crystal	space group	theory	lattice constant a [Å]	lattice constant c [Å]	density [g/cm³]	mean distance to the nearest neighbour [Å]
La2MnVO6	P4/mmm	DFT-PBE	3.882	7.903	6.690	2.105
Mn2 O5 Sb2	P-3m1	rev-vdW-DF2	3.349	12.65	5.857	2.213